Calculations on the calcium-calcium pair (CaAl–CaAl) in w-aluminum nitride (charge +1, spin 3/2, about C1 symmetry, nucleus: N with 2 Al at 1.85 to 1.86 Å and 2 Ca at 2.22 to 2.28 Å, with the most spin) with PBEsol on HSE06 geometries (remark: the ground state is unsure) yield a ¹⁴N isotropic hyperfine coupling constant of 3.76 MHz, a nitrogen-14 anisotropic hyperfine parameter (A∥ − a)/2 of 8.77 MHz, a ¹⁴N nuclear quadrupole coupling constant of 4.34 MHz and a ∫(ρ↑ − ρ↓) dV over the atom's Voronoi cell of 0.614 electrons.